magnesium aluminum vanadium oxide Mg19Al2V6O28 (R3, No. 146) by r2SCAN+U => enthalpy of formation -2.84 eV per atom
strontium mercury hafnium oxide SrHgHf2O6 (Cmcm, No. 63) by r2SCAN meta-GGA => K_0 179 GPa
zinc molybdenum nitride Zn3Mo2N4 (P63mc, No. 186) by r2SCAN meta-GGA => enthalpy of formation -0.35 eV per atom
cobalt thorium chloride CoThCl6 (P21/c, No. 14) by r2SCAN+U+rVV10 => V/N 25.8 A^3/atom